Computed values

SrLaIn2 (space group No. 11) by r2SCAN => intraband plasma frequency 2.01 eV, rms Fermi velocity ⟨v_F²⟩^(1/2) 3.31 ×10⁵ m/s, resistivity–mean free path product (ρλ) 43.3 ×10⁻¹⁶ Ω m², minimum plasma frequency 1.13 eV, Drude plasma energy (maximum over directions) 2.60 eV, ρ_0λ along the best axis 29.6 ×10⁻¹⁶ Ω m²